{"compound": "Pr3Ni4Ge4", "space_group": "Immm", "method": "DFT (r2SCAN)", "V/N [A^3/atom]": 18.8}